Relaxed structures from a DFT study of these cases:
- a 2-atom Rh cluster on β-Si3N4(10-10) with 4.5 NH2 and 4.5 NH per nm²
- a single Rh adatom on β-Si3N4(10-10) with 4.5 NH2 and 4.5 NH per nm²
- a 3-atom Rh cluster on β-Si3N4(10-10) with 4.5 NH2 and 4.5 NH per nm²
- a 4-atom Rh cluster on β-Si3N4(10-10) with 4.5 NH2 and 4.5 NH per nm²
- a 5-atom Rh cluster on β-Si3N4(10-10) with 4.5 NH2 and 4.5 NH per nm²
- a 6-atom Rh cluster on β-Si3N4(10-10) with 4.5 NH2 and 4.5 NH per nm²

They can include metastable forms and reference structures, such as a clean host or a free molecule. Learned potentials proposed many of the starting structures, and made any amorphous part.

A slab (H30N54Rh2Si36, net moment 2 μB), relaxed in r2SCAN+rVV10 with the first 48 atoms held:
122
Lattice="11.5584 0 0 -1.5723 11.451 0 0 0 27.6" pbc="T T F"
H 10.956 0.417 2
H 8.768 2.326 2
H 6.58 4.234 2
H 4.391 6.142 2
H 2.203 8.051 2
H 0.014 9.96 2
H 4.838 0.961 3.159
H 2.649 2.87 3.159
H 0.461 4.778 3.159
H 9.831 6.686 3.159
H 7.642 8.595 3.159
H 5.454 10.504 3.159
Si 10.872 0.317 3.477
Si 8.683 2.225 3.477
Si 6.495 4.134 3.477
Si 4.306 6.042 3.477
Si 2.118 7.951 3.477
Si -0.071 9.859 3.477
N 5.232 0.477 3.956
N 9.247 0.663 3.975
N 3.044 2.386 3.956
N 7.058 2.571 3.975
N 0.855 4.294 3.956
N 4.87 4.48 3.975
N 10.225 6.203 3.956
N 2.681 6.388 3.975
N 8.037 8.111 3.956
N 0.493 8.297 3.975
N 5.848 10.02 3.956
N 9.863 10.205 3.975
N 0.355 1.511 4.179
N 9.725 3.42 4.179
N 7.536 5.328 4.179
N 5.348 7.237 4.179
N 3.159 9.145 4.179
N 0.971 11.054 4.179
Si 1.998 1.186 4.629
Si -0.19 3.095 4.629
Si 9.18 5.004 4.629
Si 6.991 6.912 4.629
Si 4.803 8.82 4.629
Si 2.614 10.729 4.629
Si 6.138 1.516 4.997
Si 3.95 3.425 4.997
Si 1.761 5.333 4.997
Si -0.427 7.242 4.997
Si 8.943 9.15 4.997
Si 6.754 11.059 4.997
N 7.243 0.586 5.932
N 5.055 2.496 5.942
N 10.057 8.225 5.94
N 7.868 10.13 5.934
N 2.88 4.419 5.961
N 0.695 6.327 5.955
N 2.085 1.27 6.357
N -0.095 3.179 6.353
N 9.291 5.092 6.356
N 7.121 7.013 6.358
N 4.946 8.961 6.37
N 2.714 10.842 6.36
Si 3.197 0.353 7.313
Si 1.011 2.251 7.312
Si 10.395 4.157 7.311
Si 8.218 6.065 7.307
Si 6.034 7.988 7.3
Si 3.828 9.903 7.3
Si 7.396 0.746 7.653
Si 5.18 2.63 7.662
Si 2.994 4.543 7.696
Si 0.818 6.438 7.686
Si 10.179 8.36 7.66
Si 8.024 10.294 7.658
N 9.037 0.422 8.018
N 6.816 2.303 8.095
N 9.649 9.936 8.106
N 4.627 4.182 8.177
N 2.447 6.116 8.222
N 0.236 8.003 8.166
N 4.161 1.39 8.305
N 1.949 3.318 8.283
N -0.253 5.242 8.292
N 5.115 6.925 8.289
N 9.105 7.165 8.308
N 2.89 8.865 8.301
N 6.998 9.025 8.34
N 4.722 11 8.343
N 0.125 1.238 8.383
N 9.492 3.16 8.391
N 7.315 5.042 8.37
N 0.739 10.787 8.403
H 5.587 0.106 8.834
Si 7.852 3.461 8.846
Si 5.677 5.389 8.836
H 7.646 8.402 8.837
Si 1.278 9.206 8.824
Si 3.529 7.349 8.855
Si -0.907 11.132 8.889
Si 10.092 1.631 8.99
H 9.469 6.72 9.141
H 3.753 1.593 9.209
H -0.081 4.913 9.232
H 1.824 3.234 9.282
Rh 5.674 9.804 9.87
Rh 8.894 0.245 10.253
N 7.544 3.286 10.536
N 1.107 9.04 10.532
N 5.468 5.352 10.55
N 3.671 7.51 10.555
N -0.997 11.051 10.606
N 10.323 1.863 10.759
H 7.673 2.314 10.846
H 5.761 4.455 10.929
H 0.801 8.177 10.949
H 9.588 10.948 10.915
H 5.997 6.074 11.03
H 4.013 6.695 11.049
H 2.918 7.974 11.034
H -0.449 10.281 10.973
H 11.176 1.531 11.195
H 8.001 3.921 11.178
H 1.623 9.621 11.176
H 9.915 2.644 11.251

A slab (H30N54Rh2Si36, net moment 2 μB), relaxed in PBEsol with the first 48 atoms held:
122
Lattice="11.5584 0 0 -1.5723 11.451 0 0 0 27.6" pbc="T T F"
H 10.956 0.417 2
H 8.768 2.326 2
H 6.58 4.234 2
H 4.391 6.142 2
H 2.203 8.051 2
H 0.014 9.96 2
H 4.838 0.961 3.159
H 2.649 2.87 3.159
H 0.461 4.778 3.159
H 9.831 6.686 3.159
H 7.642 8.595 3.159
H 5.454 10.504 3.159
Si 10.872 0.317 3.477
Si 8.683 2.225 3.477
Si 6.495 4.134 3.477
Si 4.306 6.042 3.477
Si 2.118 7.951 3.477
Si -0.071 9.859 3.477
N 5.232 0.477 3.956
N 9.247 0.663 3.975
N 3.044 2.386 3.956
N 7.058 2.571 3.975
N 0.855 4.294 3.956
N 4.87 4.48 3.975
N 10.225 6.203 3.956
N 2.681 6.388 3.975
N 8.037 8.111 3.956
N 0.493 8.297 3.975
N 5.848 10.02 3.956
N 9.863 10.205 3.975
N 0.355 1.511 4.179
N 9.725 3.42 4.179
N 7.536 5.328 4.179
N 5.348 7.237 4.179
N 3.159 9.145 4.179
N 0.971 11.054 4.179
Si 1.998 1.186 4.629
Si -0.19 3.095 4.629
Si 9.18 5.004 4.629
Si 6.991 6.912 4.629
Si 4.803 8.82 4.629
Si 2.614 10.729 4.629
Si 6.138 1.516 4.997
Si 3.95 3.425 4.997
Si 1.761 5.333 4.997
Si -0.427 7.242 4.997
Si 8.943 9.15 4.997
Si 6.754 11.059 4.997
N 7.243 0.59 5.939
N 5.058 2.501 5.949
N 10.062 8.229 5.944
N 7.87 10.13 5.94
N 2.884 4.422 5.967
N 0.698 6.332 5.962
N 2.092 1.272 6.363
N -0.087 3.184 6.36
N 9.3 5.096 6.363
N 7.122 7.014 6.366
N 4.952 8.965 6.377
N 2.717 10.838 6.368
Si 3.21 0.361 7.326
Si 1.027 2.264 7.323
Si 10.411 4.172 7.326
Si 8.23 6.078 7.319
Si 6.042 8 7.32
Si 3.843 9.91 7.322
Si 7.407 0.764 7.666
Si 5.193 2.65 7.671
Si 3.009 4.56 7.705
Si 0.833 6.454 7.696
Si 10.196 8.376 7.665
Si 8.042 10.308 7.67
N 9.065 0.454 7.987
N 6.834 2.33 8.1
N 9.676 9.958 8.101
N 4.643 4.2 8.198
N 2.461 6.133 8.227
N 0.25 8.021 8.188
N 4.181 1.399 8.326
N 1.965 3.333 8.301
N -0.246 5.263 8.318
N 5.131 6.938 8.326
N 9.118 7.182 8.331
N 2.904 8.882 8.342
N 0.15 1.264 8.422
N 9.523 3.183 8.439
N 7.341 5.058 8.406
N 7.047 9.01 8.36
N 0.759 10.809 8.447
N 4.708 11.039 8.364
H 5.543 0.177 8.813
H 7.732 8.362 8.814
Si 7.873 3.472 8.882
Si 5.699 5.402 8.876
Si 3.54 7.36 8.893
Si 1.291 9.221 8.866
Si -0.897 11.145 8.922
Si 10.106 1.639 9.009
H 9.546 6.691 9.12
H 3.745 1.625 9.221
H -0.022 4.887 9.24
H 1.855 3.225 9.308
Rh 5.673 9.785 9.729
Rh 8.87 0.198 10.169
N 7.548 3.268 10.576
N 5.514 5.362 10.601
N 3.656 7.453 10.602
N 1.131 9.043 10.584
N -1.008 11.028 10.642
N 10.276 1.748 10.799
H 7.659 2.265 10.835
H 9.576 10.818 10.927
H 5.885 4.469 10.961
H 4.045 6.608 11.041
H 0.727 8.208 10.996
H -0.371 10.3 10.993
H 6.037 6.12 11.053
H 2.851 7.84 11.089
H 11.134 1.365 11.216
H 8.07 3.856 11.23
H 1.72 9.565 11.232
H 9.873 2.514 11.338

A slab (H30N54Rh2Si36, net moment 2 μB), relaxed in rev-vdW-DF2 with the first 48 atoms held:
122
Lattice="11.5584 0 0 -1.5723 11.451 0 0 0 27.6" pbc="T T F"
H 10.956 0.417 2
H 8.768 2.326 2
H 6.58 4.234 2
H 4.391 6.142 2
H 2.203 8.051 2
H 0.014 9.96 2
H 4.838 0.961 3.159
H 2.649 2.87 3.159
H 0.461 4.778 3.159
H 9.831 6.686 3.159
H 7.642 8.595 3.159
H 5.454 10.504 3.159
Si 10.872 0.317 3.477
Si 8.683 2.225 3.477
Si 6.495 4.134 3.477
Si 4.306 6.042 3.477
Si 2.118 7.951 3.477
Si -0.071 9.859 3.477
N 5.232 0.477 3.956
N 9.247 0.663 3.975
N 3.044 2.386 3.956
N 7.058 2.571 3.975
N 0.855 4.294 3.956
N 4.87 4.48 3.975
N 10.225 6.203 3.956
N 2.681 6.388 3.975
N 8.037 8.111 3.956
N 0.493 8.297 3.975
N 5.848 10.02 3.956
N 9.863 10.205 3.975
N 0.355 1.511 4.179
N 9.725 3.42 4.179
N 7.536 5.328 4.179
N 5.348 7.237 4.179
N 3.159 9.145 4.179
N 0.971 11.054 4.179
Si 1.998 1.186 4.629
Si -0.19 3.095 4.629
Si 9.18 5.004 4.629
Si 6.991 6.912 4.629
Si 4.803 8.82 4.629
Si 2.614 10.729 4.629
Si 6.138 1.516 4.997
Si 3.95 3.425 4.997
Si 1.761 5.333 4.997
Si -0.427 7.242 4.997
Si 8.943 9.15 4.997
Si 6.754 11.059 4.997
N 7.244 0.587 5.944
N 7.869 10.131 5.945
N 5.057 2.498 5.952
N 2.882 4.42 5.969
N 0.696 6.329 5.965
N 10.058 8.226 5.95
N 2.087 1.269 6.367
N -0.091 3.182 6.362
N 9.293 5.094 6.365
N 7.119 7.014 6.369
N 4.946 8.961 6.382
N 2.714 10.838 6.372
Si 3.205 0.361 7.335
Si 1.022 2.261 7.331
Si 10.406 4.168 7.332
Si 8.227 6.074 7.328
Si 6.038 7.995 7.324
Si 3.835 9.908 7.325
Si 7.411 0.763 7.673
Si 5.194 2.648 7.679
Si 3.008 4.558 7.712
Si 0.832 6.453 7.703
Si 10.194 8.376 7.676
Si 8.039 10.312 7.677
N 9.058 0.447 8.035
N 6.835 2.326 8.113
N 9.67 9.959 8.121
N 4.645 4.202 8.198
N 2.463 6.134 8.233
N 0.252 8.022 8.188
N 4.176 1.4 8.333
N 1.964 3.329 8.308
N -0.242 5.257 8.319
N 5.131 6.945 8.347
N 9.113 7.182 8.335
N 0.147 1.262 8.434
N 9.515 3.184 8.444
N 7.337 5.061 8.423
N 2.908 8.884 8.361
N 7.015 9.034 8.372
N 4.729 11.016 8.375
N 0.757 10.808 8.46
H 5.581 0.129 8.862
Si 7.869 3.474 8.899
Si 5.693 5.403 8.891
Si 3.536 7.358 8.913
H 7.675 8.398 8.86
Si 1.29 9.22 8.88
Si -0.896 11.147 8.942
Si 10.117 1.658 9.047
H 3.764 1.606 9.243
H 9.469 6.737 9.183
H 1.845 3.236 9.316
H -0.074 4.927 9.269
Rh 5.696 9.824 9.864
Rh 8.896 0.252 10.267
N 7.543 3.281 10.595
N 5.477 5.348 10.613
N 3.638 7.462 10.626
N 1.104 9.026 10.593
N -1.006 11.049 10.667
N 10.336 1.866 10.83
H 7.664 2.294 10.891
H 5.799 4.449 10.989
H 0.719 8.175 10.991
H -0.429 10.291 11.039
H 9.571 10.915 10.967
H 5.981 6.093 11.103
H 3.974 6.622 11.1
H 2.862 7.91 11.103
H 8.015 3.907 11.25
H 11.188 1.508 11.269
H 9.926 2.646 11.34
H 1.636 9.577 11.264

A slab (H30N54Rh5Si36, net moment 1 μB), relaxed in r2SCAN+rVV10 with the first 48 atoms held:
125
Lattice="11.5584 0 0 -1.5723 11.451 0 0 0 27.6" pbc="T T F"
H 10.956 0.417 2
H 8.768 2.326 2
H 6.58 4.234 2
H 4.391 6.142 2
H 2.203 8.051 2
H 0.014 9.96 2
H 4.838 0.961 3.159
H 2.649 2.87 3.159
H 0.461 4.778 3.159
H 9.831 6.686 3.159
H 7.642 8.595 3.159
H 5.454 10.504 3.159
Si 10.872 0.317 3.477
Si 8.683 2.225 3.477
Si 6.495 4.134 3.477
Si 4.306 6.042 3.477
Si 2.118 7.951 3.477
Si -0.071 9.859 3.477
N 5.232 0.477 3.956
N 9.247 0.663 3.975
N 3.044 2.386 3.956
N 7.058 2.571 3.975
N 0.855 4.294 3.956
N 4.87 4.48 3.975
N 10.225 6.203 3.956
N 2.681 6.388 3.975
N 8.037 8.111 3.956
N 0.493 8.297 3.975
N 5.848 10.02 3.956
N 9.863 10.205 3.975
N 0.355 1.511 4.179
N 9.725 3.42 4.179
N 7.536 5.328 4.179
N 5.348 7.237 4.179
N 3.159 9.145 4.179
N 0.971 11.054 4.179
Si 1.998 1.186 4.629
Si -0.19 3.095 4.629
Si 9.18 5.004 4.629
Si 6.991 6.912 4.629
Si 4.803 8.82 4.629
Si 2.614 10.729 4.629
Si 6.138 1.516 4.997
Si 3.95 3.425 4.997
Si 1.761 5.333 4.997
Si -0.427 7.242 4.997
Si 8.943 9.15 4.997
Si 6.754 11.059 4.997
N 7.238 0.587 5.93
N 5.06 2.502 5.931
N 2.889 4.424 5.941
N 0.691 6.313 5.946
N 10.055 8.222 5.94
N 7.872 10.128 5.93
N -0.096 3.2 6.35
N 2.106 1.306 6.353
N 9.26 5.077 6.361
N 7.089 7.008 6.383
N 4.925 8.943 6.394
N 2.714 10.831 6.37
Si 3.188 0.365 7.308
Si 1.008 2.264 7.313
Si 10.382 4.145 7.32
Si 8.214 6.067 7.318
Si 3.828 9.909 7.321
Si 6.04 8.021 7.352
Si 7.458 0.782 7.641
Si 5.191 2.662 7.636
Si 3 4.55 7.661
Si 0.817 6.435 7.667
Si 10.208 8.388 7.658
Si 8.066 10.348 7.652
N 9.101 0.488 7.951
N 6.821 2.341 8.078
N 4.641 4.222 8.125
N 0.283 8.011 8.107
N 9.696 9.965 8.121
N 2.459 6.119 8.175
N 4.177 1.418 8.284
N 1.978 3.328 8.289
N -0.234 5.231 8.28
N 9.129 7.173 8.285
N 4.701 11.081 8.325
N 0.13 1.282 8.377
N 9.486 3.164 8.408
N 5.13 6.984 8.414
N 2.928 8.912 8.432
N 7.056 9.064 8.358
N 0.752 10.811 8.394
N 7.327 5.076 8.456
H 5.483 0.293 8.553
H 7.761 8.367 8.672
Si 7.878 3.46 8.841
Si 1.247 9.245 8.828
Si 5.673 5.395 8.859
Si 3.482 7.33 8.883
Si 10.077 1.595 9.085
H 1.498 3.591 9.139
Si -0.842 11.254 9.108
H 3.76 1.622 9.183
H 9.318 6.86 9.229
H -0.365 5.156 9.279
Rh 5.046 10.653 10.29
Rh 10.037 9.414 10.385
Rh 7.466 10.022 10.402
N 5.486 5.081 10.548
N 0.798 9.062 10.528
N 7.723 3.067 10.577
N 3.207 7.289 10.59
N 1.317 0.577 10.722
Rh 8.314 0.939 10.72
H 1.631 1.544 10.69
N 10.737 2.411 10.752
H 0.128 2.74 10.889
H 6.761 3.188 10.886
H 4.65 4.613 10.863
H 1.062 8.14 10.869
Rh 10.755 0.298 10.963
H 3.413 6.419 11.059
H 3.675 8.037 11.096
H 8.259 3.686 11.18
H 5.819 5.741 11.237
H 1.253 9.718 11.155
H 1.896 0.063 11.371
H 10.127 2.924 11.375

A slab (H30N54Rh5Si36, net moment 1 μB), relaxed in PBEsol with the first 48 atoms held:
125
Lattice="11.5584 0 0 -1.5723 11.451 0 0 0 27.6" pbc="T T F"
H 10.956 0.417 2
H 8.768 2.326 2
H 6.58 4.234 2
H 4.391 6.142 2
H 2.203 8.051 2
H 0.014 9.96 2
H 4.838 0.961 3.159
H 2.649 2.87 3.159
H 0.461 4.778 3.159
H 9.831 6.686 3.159
H 7.642 8.595 3.159
H 5.454 10.504 3.159
Si 10.872 0.317 3.477
Si 8.683 2.225 3.477
Si 6.495 4.134 3.477
Si 4.306 6.042 3.477
Si 2.118 7.951 3.477
Si -0.071 9.859 3.477
N 5.232 0.477 3.956
N 9.247 0.663 3.975
N 3.044 2.386 3.956
N 7.058 2.571 3.975
N 0.855 4.294 3.956
N 4.87 4.48 3.975
N 10.225 6.203 3.956
N 2.681 6.388 3.975
N 8.037 8.111 3.956
N 0.493 8.297 3.975
N 5.848 10.02 3.956
N 9.863 10.205 3.975
N 0.355 1.511 4.179
N 9.725 3.42 4.179
N 7.536 5.328 4.179
N 5.348 7.237 4.179
N 3.159 9.145 4.179
N 0.971 11.054 4.179
Si 1.998 1.186 4.629
Si -0.19 3.095 4.629
Si 9.18 5.004 4.629
Si 6.991 6.912 4.629
Si 4.803 8.82 4.629
Si 2.614 10.729 4.629
Si 6.138 1.516 4.997
Si 3.95 3.425 4.997
Si 1.761 5.333 4.997
Si -0.427 7.242 4.997
Si 8.943 9.15 4.997
Si 6.754 11.059 4.997
N 7.233 0.585 5.938
N 5.061 2.506 5.934
N 2.896 4.431 5.947
N 0.694 6.315 5.95
N 10.059 8.225 5.948
N 7.872 10.124 5.936
N 2.116 1.315 6.358
N -0.083 3.212 6.355
N 9.266 5.082 6.367
N 7.085 7.006 6.393
N 4.918 8.936 6.404
N 2.707 10.829 6.378
Si 3.205 0.385 7.324
Si 1.033 2.291 7.324
Si 10.404 4.168 7.33
Si 8.223 6.072 7.33
Si 3.834 9.921 7.335
Si 6.04 8.023 7.37
Si 5.209 2.687 7.638
Si 7.483 0.806 7.658
Si 3.02 4.577 7.669
Si 0.839 6.456 7.671
Si 10.232 8.404 7.673
Si 8.083 10.374 7.668
N 9.155 0.547 7.872
N 6.843 2.377 8.067
N 4.661 4.248 8.137
N 0.319 8.041 8.096
N 9.725 9.991 8.126
N 2.481 6.148 8.184
N 4.208 1.433 8.303
N 2.006 3.349 8.306
N -0.218 5.258 8.295
N 9.132 7.194 8.299
N 4.702 11.11 8.325
N 0.167 1.328 8.426
N 9.52 3.196 8.443
N 7.104 9.046 8.364
N 7.354 5.095 8.502
N 5.144 7 8.463
N 2.947 8.95 8.496
N 0.779 10.862 8.456
H 5.474 0.349 8.551
H 7.862 8.314 8.569
Si 7.902 3.467 8.873
Si 5.694 5.407 8.898
Si 3.494 7.353 8.928
Si 1.248 9.274 8.873
Si 10.083 1.608 9.082
Si -0.828 11.289 9.149
H 3.757 1.66 9.191
H 1.52 3.595 9.169
H -0.354 5.171 9.301
H 9.303 6.895 9.262
Rh 7.46 9.976 10.217
Rh 5.044 10.499 10.191
Rh 10.016 9.42 10.273
Rh 8.197 0.875 10.554
N 7.752 3.018 10.606
N 5.515 5.054 10.591
N 3.192 7.298 10.638
N 0.754 9.058 10.563
N 1.211 0.527 10.835
N 10.702 2.396 10.841
Rh 10.656 0.317 10.927
H 1.541 1.498 10.898
H 6.803 3.234 10.947
H 4.647 4.617 10.893
H 1.057 8.13 10.892
H 0.101 2.707 11.039
H 3.434 6.424 11.107
H 3.667 8.067 11.134
H 8.377 3.574 11.2
H 1.199 9.724 11.203
H 5.853 5.724 11.283
H 10.078 2.843 11.515
H 0.154 11.402 11.501

A slab (H30N54Rh5Si36, net moment 1 μB), relaxed in rev-vdW-DF2 with the first 48 atoms held:
125
Lattice="11.5584 0 0 -1.5723 11.451 0 0 0 27.6" pbc="T T F"
H 10.956 0.417 2
H 8.768 2.326 2
H 6.58 4.234 2
H 4.391 6.142 2
H 2.203 8.051 2
H 0.014 9.96 2
H 4.838 0.961 3.159
H 2.649 2.87 3.159
H 0.461 4.778 3.159
H 9.831 6.686 3.159
H 7.642 8.595 3.159
H 5.454 10.504 3.159
Si 10.872 0.317 3.477
Si 8.683 2.225 3.477
Si 6.495 4.134 3.477
Si 4.306 6.042 3.477
Si 2.118 7.951 3.477
Si -0.071 9.859 3.477
N 5.232 0.477 3.956
N 9.247 0.663 3.975
N 3.044 2.386 3.956
N 7.058 2.571 3.975
N 0.855 4.294 3.956
N 4.87 4.48 3.975
N 10.225 6.203 3.956
N 2.681 6.388 3.975
N 8.037 8.111 3.956
N 0.493 8.297 3.975
N 5.848 10.02 3.956
N 9.863 10.205 3.975
N 0.355 1.511 4.179
N 9.725 3.42 4.179
N 7.536 5.328 4.179
N 5.348 7.237 4.179
N 3.159 9.145 4.179
N 0.971 11.054 4.179
Si 1.998 1.186 4.629
Si -0.19 3.095 4.629
Si 9.18 5.004 4.629
Si 6.991 6.912 4.629
Si 4.803 8.82 4.629
Si 2.614 10.729 4.629
Si 6.138 1.516 4.997
Si 3.95 3.425 4.997
Si 1.761 5.333 4.997
Si -0.427 7.242 4.997
Si 8.943 9.15 4.997
Si 6.754 11.059 4.997
N 7.219 0.579 5.945
N 5.072 2.514 5.943
N 10.055 8.218 5.95
N 7.863 10.108 5.928
N 2.894 4.429 5.952
N 0.695 6.321 5.957
N 2.13 1.325 6.359
N -0.079 3.219 6.354
N 9.267 5.071 6.376
N 7.082 7.003 6.4
N 4.904 8.927 6.409
N 2.7 10.827 6.389
Si 3.226 0.414 7.339
Si 1.045 2.307 7.315
Si 10.421 4.177 7.345
Si 8.224 6.072 7.343
Si 3.823 9.909 7.347
Si 6.027 8.014 7.376
Si 7.47 0.807 7.667
Si 5.241 2.716 7.651
Si 3.031 4.588 7.676
Si 0.846 6.482 7.682
Si 10.217 8.391 7.68
Si 8.089 10.336 7.654
N 9.149 0.525 7.802
N 6.877 2.398 8.107
N 4.676 4.27 8.146
N 0.313 8.068 8.122
N 9.7 9.95 8.14
N 2.487 6.159 8.185
N 4.234 1.465 8.305
N 2.012 3.356 8.312
N -0.206 5.275 8.309
N 9.143 7.171 8.324
N 0.161 1.336 8.397
N 7.06 9.06 8.372
N 4.71 11.087 8.35
N 9.579 3.19 8.496
N 7.364 5.096 8.517
N 5.144 7.009 8.497
N 2.934 8.954 8.519
N 0.821 10.932 8.533
H 5.492 0.326 8.565
H 7.768 8.344 8.685
Si 7.95 3.491 8.945
Si 5.708 5.417 8.931
Si 1.239 9.306 8.905
Si 10.039 1.525 8.957
Si 3.487 7.356 8.956
H 3.851 1.634 9.237
H 1.551 3.585 9.191
Si 0.865 0.03 9.294
H -0.301 5.155 9.318
H 9.359 6.817 9.256
Rh 7.429 10.2 10.168
Rh 9.924 9.711 10.256
Rh 4.963 10.559 10.29
Rh 8.025 1.044 10.543
N 5.544 5.064 10.627
N 0.714 9.157 10.595
N 7.955 3.181 10.692
N 3.15 7.269 10.658
H 1.432 1.912 10.832
N 1.19 0.917 10.868
H 4.701 4.588 10.94
Rh 10.5 0.696 11.04
H 0.89 8.218 10.967
H 3.274 6.365 11.111
H 8.862 3.382 11.169
H 7.164 3.571 11.215
H 3.627 7.987 11.214
H 1.181 9.809 11.233
H 5.849 5.755 11.311
H 1.716 0.463 11.616
N 10.371 2.425 12.135
H -0.293 2.529 12.634
H 9.682 2.231 12.876

A slab (H30N54Rh6Si36, net moment 2 μB), relaxed in r2SCAN+rVV10 with the first 48 atoms held:
126
Lattice="11.5584 0 0 -1.5723 11.451 0 0 0 27.6" pbc="T T F"
H 10.956 0.417 2
H 8.768 2.326 2
H 6.58 4.234 2
H 4.391 6.142 2
H 2.203 8.051 2
H 0.014 9.96 2
H 4.838 0.961 3.159
H 2.649 2.87 3.159
H 0.461 4.778 3.159
H 9.831 6.686 3.159
H 7.642 8.595 3.159
H 5.454 10.504 3.159
Si 10.872 0.317 3.477
Si 8.683 2.225 3.477
Si 6.495 4.134 3.477
Si 4.306 6.042 3.477
Si 2.118 7.951 3.477
Si -0.071 9.859 3.477
N 5.232 0.477 3.956
N 9.247 0.663 3.975
N 3.044 2.386 3.956
N 7.058 2.571 3.975
N 0.855 4.294 3.956
N 4.87 4.48 3.975
N 10.225 6.203 3.956
N 2.681 6.388 3.975
N 8.037 8.111 3.956
N 0.493 8.297 3.975
N 5.848 10.02 3.956
N 9.863 10.205 3.975
N 0.355 1.511 4.179
N 9.725 3.42 4.179
N 7.536 5.328 4.179
N 5.348 7.237 4.179
N 3.159 9.145 4.179
N 0.971 11.054 4.179
Si 1.998 1.186 4.629
Si -0.19 3.095 4.629
Si 9.18 5.004 4.629
Si 6.991 6.912 4.629
Si 4.803 8.82 4.629
Si 2.614 10.729 4.629
Si 6.138 1.516 4.997
Si 3.95 3.425 4.997
Si 1.761 5.333 4.997
Si -0.427 7.242 4.997
Si 8.943 9.15 4.997
Si 6.754 11.059 4.997
N 7.261 0.605 5.921
N 5.057 2.496 5.939
N 7.878 10.141 5.939
N 2.885 4.425 5.957
N 0.698 6.324 5.962
N 10.053 8.221 5.95
N 2.103 1.292 6.353
N -0.105 3.18 6.355
N 9.264 5.063 6.366
N 7.093 6.98 6.354
N 4.927 8.944 6.368
N 2.708 10.835 6.359
Si 3.202 0.361 7.309
Si 1.02 2.262 7.306
Si 10.377 4.129 7.334
Si 8.209 6.057 7.317
Si 6.028 7.976 7.291
Si 3.833 9.913 7.301
Si 7.409 0.784 7.633
Si 5.17 2.634 7.658
Si 2.984 4.551 7.692
Si 0.807 6.435 7.699
Si 10.169 8.343 7.676
Si 8.021 10.301 7.664
N 9.027 0.423 8.087
N 6.808 2.333 8.096
N 4.619 4.192 8.159
N 2.45 6.125 8.245
N 0.238 8.006 8.174
N 9.636 9.914 8.169
N 4.144 1.409 8.306
N 1.952 3.324 8.3
N -0.236 5.211 8.287
N 5.129 6.937 8.334
N 9.11 7.146 8.286
N 2.917 8.886 8.349
N 6.965 9.043 8.275
N 4.71 11.055 8.275
N 0.148 1.225 8.352
N 9.486 3.119 8.426
N 7.314 5.052 8.421
N 0.736 10.781 8.384
Si 7.872 3.455 8.846
Si 5.67 5.375 8.841
Si 1.286 9.206 8.836
Si -0.909 11.133 8.844
H 5.613 0.082 8.879
Si 3.54 7.356 8.868
Si 10.149 1.599 9.126
H 7.364 8.557 9.081
H 3.675 1.676 9.161
H 1.485 3.541 9.171
H -0.381 5.146 9.285
H 9.072 7.011 9.288
Rh 6.231 10.546 9.751
N 5.516 5.156 10.547
N 1.184 8.959 10.544
N 7.711 3.188 10.592
N 3.65 7.5 10.619
N -1.08 11.072 10.606
N 10.936 2.397 10.676
H 0.366 2.319 10.879
H 6.874 3.681 10.915
H 4.732 4.653 10.932
H 0.356 8.531 10.929
Rh 10.025 0.456 11.034
H 2.759 7.849 10.979
H -1.149 10.137 10.99
H 1.223 0.103 11.124
H 8.489 3.59 11.107
H 3.893 6.637 11.09
Rh 7.602 1.076 11.226
H 5.876 5.864 11.178
H 1.573 9.643 11.18
H 10.529 3.088 11.29
Rh 5.205 9.015 11.319
Rh 7.645 9.61 11.534
Rh 5.897 10.81 12.813
